[r2SCAN molecular dynamics] rearranged form of bare monoclinic HfO2(001), then modified (added HCl: 2.8 per nm²), recoil ejection of HfCl from the surface, one trajectory at 0 K in a 1.06 nm² cell, HfCl recoiling as a unit along the outward normal with 17.85 eV, with 5 Hf-O bonds to the surface and Hf 2.05 Å under the highest atom, departing fragment: kicked atoms with clinging ligands, less any broken away: m_sph of the departing fragment at t = 13.3 fs = 0.00 μ_B, m_sph of the departing fragment at t = 26.8 fs = 0.00 μ_B, m_sph of the departing fragment at t = 41.8 fs = 0.00 μ_B, m_sph of the departing fragment at t = 56.8 fs = 0.00 μ_B, m_sph of the departing fragment at t = 74.8 fs = 0.00 μ_B, m_sph of the departing fragment at t = 95.8 fs = 0.00 μ_B